dried amorphous SiO2, with strained, exposed Si and 1.4 free OH per nm², reaction HfCl4 → HfCl3* + Cl* at a full inhibitor layer of aniline (bound by aniline → C6H6N* + H*; 1.4 per nm²), less one molecule per cell,, 1.45 nm² cell, gas at 10 Pa; transition-state theory on r²SCAN+rVV10 (remark: not checked against measurements; one patch of a glass that a learned potential made; the slab has a lower form; with estimated vibrations); log10 of the net turnover frequency in s⁻¹ at 150 °C, neglecting competing reactions 4.1; log10 of the net turnover frequency in s⁻¹ at 250 °C, neglecting competing reactions 4.1; log10 of the net turnover frequency in s⁻¹ at 350 °C, neglecting competing reactions 4.1
NH$_{2}$/NH-terminated amorphous Si$_{3}$N$_{4}$ (4.3 NH$_{2}$/nm², 4.3 NH/nm²), reaction [C6H5S]* + MoO2Cl2 → Cl* + [C6H5S]MoO2Cl at a full inhibitor layer of benzenethiol (bound by PhSH + NH2* → C6H5S* + NH3; 3.4 per nm²), 1.16 nm² cell, gas at 10 Pa; transition-state theory on rev-vdW-DF2//r²SCAN+rVV10 (remark: not checked against measurements; its edge-sharing tetrahedra may be unusually reactive; one patch of a glass that a learned potential made; the slab has a lower form; with estimated vibrations); log10 of the net turnover frequency in s⁻¹ at 250 °C, neglecting competing reactions -11.9; log10 of the net turnover frequency in s⁻¹ at 400 °C, neglecting competing reactions -9.5; log10 of the net turnover frequency in s⁻¹ at 550 °C, neglecting competing reactions -8.0
bare Ru(0001), reaction Hf(OtBu)4 → C16H35HfO4* + H* (by C-H scission; Hf(OtBu)4 = tetrakis(tert-butoxo)hafnium) at a full inhibitor layer of acetylacetone (enol) (bound by Hacac → C5H7O2* + ½ H2; 2.5 per nm²), less one molecule per cell,, 1.57 nm² cell, gas at 10 Pa; transition-state theory on optB88-vdW//r²SCAN+rVV10 (remark: not checked against measurements; assumes that the H is carried off; with estimated vibrations); log10 of the net turnover frequency in s⁻¹ at 150 °C, neglecting competing reactions -0.3; log10 of the net turnover frequency in s⁻¹ at 250 °C, neglecting competing reactions -1.1; log10 of the net turnover frequency in s⁻¹ at 350 °C, neglecting competing reactions -1.8
amorphous Al$_{2}$O$_{3}$ surface with an OH density of 7.2 nm⁻², reaction O-H* + MoCp2H2 → O-MoH2(C5H5)* + CpH (MoCp2H2 = bis(cyclopentadienyl)dihydridomolybdenum) at a full inhibitor layer of bis(dimethylamino)dimethylsilane (bound by SiMe2(NMe2)2 + H* → SiC4H12N* + C2H7N; 1.8 per nm²), less one molecule per cell,, 1.11 nm² cell, gas at 10 Pa; transition-state theory on r²SCAN+rVV10 (remark: not checked against measurements; one patch of a glass that a learned potential made; the slab has a lower form; with estimated vibrations); log10 of the net turnover frequency in s⁻¹ at 150 °C, neglecting competing reactions -11.7; log10 of the net turnover frequency in s⁻¹ at 250 °C, neglecting competing reactions -9.7; log10 of the net turnover frequency in s⁻¹ at 350 °C, neglecting competing reactions -8.4
clean W(110) surface, reaction HfCpCl3 → Hf(C5H5)Cl2* + Cl* (HfCpCl3 = trichloro(cyclopentadienyl)hafnium) at a full inhibitor layer of aniline (bound by aniline → C6H6N* + ½ H2; 2.0 per nm²), less one molecule per cell,, 1.48 nm² cell, gas at 10 Pa; transition-state theory on rev-vdW-DF2//r²SCAN+rVV10 (remark: not checked against measurements; an upper limit; with estimated vibrations); log10 of the net turnover frequency in s⁻¹ at 150 °C, neglecting competing reactions 4.1; log10 of the net turnover frequency in s⁻¹ at 250 °C, neglecting competing reactions 4.1; log10 of the net turnover frequency in s⁻¹ at 350 °C, neglecting competing reactions 3.9
amorphous HfO$_{2}$ surface with an OH density of 6.7 nm⁻², reaction Hf(NMe2)4 → HfC8H24N4(H)* (in which the surface's O-H bond parts, with what it took from the surface in brackets; Hf(NMe2)4 = tetrakis(dimethylamido)hafnium) at a full inhibitor layer of pyrrole (bound by pyrrole + OH* → C4H4N* + H2O; 3.3 per nm²), less one molecule per cell,, 1.19 nm² cell, gas at 10 Pa; transition-state theory on rev-vdW-DF2//r²SCAN+rVV10 (remark: not checked against measurements; a product has no bond to the surface, and might desorb; from a constrained structure, not a true saddle; one patch of a glass that a learned potential made; the product can fall back, so it assumes a further step that takes 1 s; with estimated vibrations); log10 of the net turnover frequency in s⁻¹ at 150 °C, neglecting competing reactions -3.2; log10 of the net turnover frequency in s⁻¹ at 250 °C, neglecting competing reactions -6.5; log10 of the net turnover frequency in s⁻¹ at 350 °C, neglecting competing reactions -8.8